compound	system	functional	remark	C_Q(¹⁷O) [MHz]	asymmetry parameter η of the electric field gradient tensor
amorphous InGaZnO4 of low density (4.75 g/cm³)	O atom (bonded to 1 In, 1 Ga and 1 Zn; 2.75 Å from the defect) at interstitial H (charge -1; as a hydroxyl; nearest metals Zn at 2.6 Å, In at 2.7 Å, Ga at 2.7 Å, Zn at 2.8 Å and Ga at 2.9 Å)	r²SCAN	such values missed their lab check; a learned potential made the glass; metals trap two of the electrons, and in HSE06 such forms are almost never as stable as charge +1; includes a lasting rearrangement of the glass	4.40	0.70